formula; symmetry; case; functional; remark; result
tetragonal Ti2InAlC; P4/mmm, #123; at the lattice parameters of Sc2InAlC; r²SCAN; -; product of resistivity and electron mean free path along the c direction 11.45 10⁻¹⁶ Ω m²
BaAu3Ga2; P6/mmm; on the lattice of BaPd3Ga2; PBEsol; -; product of resistivity and electron mean free path along the c direction 8.967 10⁻¹⁶ Ω m²
trigonal LaAu2AgZn2; P-3m1, #164; -; PBEsol; doubtful; product of resistivity and electron mean free path along the c direction 15.75 10⁻¹⁶ Ω m²
rhombohedral Ca2Pt3Ag; R-3m, #166; at the lattice parameters of Ca2Pt3Cu; r²SCAN; -; product of resistivity and electron mean free path along the c direction 16.19 10⁻¹⁶ Ω m²
SrMgAl2; R3m; -; r²SCAN; -; product of resistivity and electron mean free path along the c direction 15.07 10⁻¹⁶ Ω m²
AgCuAl; P-3m1; -; r²SCAN; -; product of resistivity and electron mean free path along the c direction 12.25 10⁻¹⁶ Ω m²
rhombohedral CdNi; R-3m, #166; -; r²SCAN; -; product of resistivity and electron mean free path along the c direction 9.090 10⁻¹⁶ Ω m²
CaRuNiSi2; I-4m2; -; r²SCAN; -; product of resistivity and electron mean free path along the c direction 13.53 10⁻¹⁶ Ω m²
L10 PdZn; P4/mmm; -; PBEsol; -; product of resistivity and electron mean free path along the c direction 14.34 10⁻¹⁶ Ω m²
AlB2-type MgB2; P6/mmm, #191; -; PBEsol; -; product of resistivity and electron mean free path along the c direction 10.35 10⁻¹⁶ Ω m²
cubic WN; Pm-3m, #221; -2% (001) biaxial strain; r²SCAN; -; "product of resistivity and electron mean free path along the c direction 11.61 10⁻¹⁶ Ω m²; strain energy per atom 28.38 meV/atom; average in-plane stress (tensile positive) -20.88 GPa"
tetragonal CaCu2Zn2B; P4/mmm, #123; -; r²SCAN; -; product of resistivity and electron mean free path along the c direction 33.91 10⁻¹⁶ Ω m²